- CaLaC4 in P4/mmm, No. 123: r2SCAN, from the optical spectrum intraband plasma frequency 4.42 eV